We ran DFT-r2SCAN on NaMn(CN)3 (R-3, No. 148) and found that its maximum local magnetic moment is 4.13 μB, its magnetisation μ0M is 0.20 T and its energy of the lowest non-ferromagnetic order relative to the ferromagnetic state is 17 meV per magnetic atom.